{"compound": "Cd3Al2GaSb3Te3", "space_group": "Cm, #8", "method": "DFT-r2SCAN", "hole mass (harmonic mean over directions) [m_e]": 0.164, "energy of mixing from CdAlSbTe and CdGaSbTe in the R3m structure [meV/atom]": 0.853}
{"compound": "MgHgSn2P4", "space_group": "I-4", "method": "DFT-PBEsol", "hole mass (harmonic mean over directions) [m_e]": 0.206, "shear modulus (Hill average) [GPa]": 27.94, "Young's modulus (Hill average) [GPa]": 73.07, "elastic constant C11 [GPa]": 87.30, "elastic constant C12 [GPa]": 51.95, "elastic constant C13 [GPa]": 51.34}
{"compound": "SrHgF4", "space_group": "P4/mmm, #123", "system": "1/1 SL", "method": "DFT-r2SCAN", "remark": "doubtful", "hole mass (harmonic mean over directions) [m_e]": 2.276}
{"compound": "InGa2AlSb4", "space_group": "P3m1, #156", "method": "r2SCAN+D3(BJ)", "remark": "doubtful: the gap is so narrow that the bands may be inverted", "hole mass (harmonic mean over directions) [m_e]": 0.090}
{"compound": "InSc2Al2N5", "space_group": "Imm2, #44", "method": "DFT-r2SCAN", "remark": "doubtful", "hole mass (harmonic mean over directions) [m_e]": 1.118}
{"compound": "In4AlP5", "space_group": "Imm2, #44", "method": "r2SCAN+D3(BJ)", "hole mass (harmonic mean over directions) [m_e]": 0.243}
{"compound": "Sr9P5N", "space_group": "Cm, #8", "method": "DFT-r2SCAN", "remark": "doubtful", "hole mass (harmonic mean over directions) [m_e]": 0.933}
{"compound": "KLiMg2As2", "space_group": "P4mm, #99", "method": "DFT-r2SCAN", "hole mass (harmonic mean over directions) [m_e]": 0.697}
{"compound": "Cu3VO3Te", "space_group": "R3m, #160", "method": "DFT-r2SCAN", "hole mass (harmonic mean over directions) [m_e]": 2.143}
{"compound": "RaSrSTe", "space_group": "R3m", "method": "rVV10", "hole mass (harmonic mean over directions) [m_e]": 0.460}
{"compound": "BaBeSnO4", "space_group": "Cm, #8", "method": "r2SCAN+D3(BJ)-ATM", "hole mass (harmonic mean over directions) [m_e]": 2.740}
{"compound": "GeBiO2I", "space_group": "I4mm", "method": "DFT-r2SCAN", "remark": "doubtful", "hole mass (harmonic mean over directions) [m_e]": 1.030}
{"compound": "Zn2OS", "space_group": "I-42d, #122", "method": "DFT-PBEsol", "hole mass (harmonic mean over directions) [m_e]": 0.423, "shear modulus (Hill average) [GPa]": 36.78, "Young's modulus (Hill average) [GPa]": 98.95, "elastic constant C11 [GPa]": 131.7, "elastic constant C12 [GPa]": 91.67, "elastic constant C13 [GPa]": 93.82}
{"compound": "CaSn2S3", "space_group": "P-3m1, #164", "method": "DFT-PBEsol", "hole mass (harmonic mean over directions) [m_e]": 0.180, "shear modulus (Hill average) [GPa]": 33.61, "Young's modulus (Hill average) [GPa]": 85.31, "elastic constant C11 [GPa]": 101.6, "elastic constant C12 [GPa]": 33.15}
{"compound": "Ga3Al2P3As2", "space_group": "R3m, #160", "method": "DFT-PBEsol", "hole mass (harmonic mean over directions) [m_e]": 0.212, "shear modulus (Hill average) [GPa]": 46.33, "Young's modulus (Hill average) [GPa]": 116.3, "elastic constant C11 [GPa]": 149.3, "elastic constant C12 [GPa]": 48.41}
{"compound": "CaAgSeCl", "space_group": "R-3m", "method": "rVV10", "hole mass (harmonic mean over directions) [m_e]": 0.698, "shear modulus (Hill average) [GPa]": 15.74, "Young's modulus (Hill average) [GPa]": 41.21, "elastic constant C11 [GPa]": 70.34, "elastic constant C12 [GPa]": 36.91}
{"compound": "MgZn3O2S2", "space_group": "C2", "method": "DFT (LDA)", "hole mass (harmonic mean over directions) [m_e]": 0.489, "energy of mixing from Zn2OS and Mg2OS in the I-42d structure [meV/atom]": -1.506}
{"compound": "CaSn3PbS5", "space_group": "Imm2", "method": "r2SCAN+rVV10", "remark": "doubtful: the gap is so narrow that the bands may be inverted", "hole mass (harmonic mean over directions) [m_e]": 0.151}
{"compound": "RbLiMgS2", "space_group": "I-4m2", "method": "DFT-r2SCAN", "hole mass (harmonic mean over directions) [m_e]": 1.332}
{"compound": "Pb4SSeTe2", "space_group": "Pm, #6", "method": "r2SCAN+rVV10", "hole mass (harmonic mean over directions) [m_e]": 0.146}
{"compound": "SnSi3Ge6", "space_group": "Cm, #8", "method": "DFT-r2SCAN", "hole mass (harmonic mean over directions) [m_e]": 0.114, "highest zone-centre vibration of the computed cell [cm⁻¹]": 399.7, "energy of mixing from SnGe9 and SnSi9 in the Imm2 structure [meV/atom]": 13.05}
{"compound": "Ga4AlP2Sb3", "space_group": "Cm, #8", "method": "rev-vdW-DF2", "hole mass (harmonic mean over directions) [m_e]": 0.091}
{"compound": "MgCdHgZnTe4", "space_group": "Pm, #6", "method": "DFT (LDA)", "hole mass (harmonic mean over directions) [m_e]": 0.130}
{"compound": "RbNaZn2As2", "space_group": "P-3m1, #164", "method": "DFT-r2SCAN", "hole mass (harmonic mean over directions) [m_e]": 0.141}
{"compound": "Mg3O2Se", "space_group": "Immm", "method": "DFT-r2SCAN", "remark": "doubtful", "hole mass (harmonic mean over directions) [m_e]": 0.459}
{"compound": "BaGaInS4", "space_group": "P4/nbm, #125", "method": "r2SCAN+rVV10", "hole mass (harmonic mean over directions) [m_e]": 1.165}
{"compound": "LiAgGa2Se4", "space_group": "I-4, #82", "method": "DFT-r2SCAN", "hole mass (harmonic mean over directions) [m_e]": 0.481, "highest zone-centre vibration of the computed cell [cm⁻¹]": 325.8, "energy of mixing from AgGaSe2 and LiGaSe2 in the I-42d structure [meV/atom]": -1.049}
{"compound": "PbCaS2", "space_group": "R-3m, #166", "method": "DFT-PBEsol", "hole mass (harmonic mean over directions) [m_e]": 0.312, "shear modulus (Hill average) [GPa]": 34.87, "Young's modulus (Hill average) [GPa]": 87.77, "elastic constant C11 [GPa]": 101.2, "elastic constant C12 [GPa]": 31.88}
{"compound": "HgMg4SSe4", "space_group": "R3m", "method": "r2SCAN+rVV10", "hole mass (harmonic mean over directions) [m_e]": 0.369}
{"compound": "CsKGa2S4", "space_group": "I422, #97", "method": "DFT-r2SCAN", "hole mass (harmonic mean over directions) [m_e]": 0.798, "highest zone-centre vibration of the computed cell [cm⁻¹]": 376.3, "energy of mixing from KGaS2 and CsGaS2 in the I4/mcm structure [meV/atom]": 8.551}
{"compound": "NaRbSe", "space_group": "P4/nmm, #129", "method": "vdW-DF-cx", "remark": "doubtful", "hole mass (harmonic mean over directions) [m_e]": 1.334}
{"compound": "YZnAsS", "space_group": "R-3m, #166", "method": "HLE17", "hole mass (harmonic mean over directions) [m_e]": 0.414}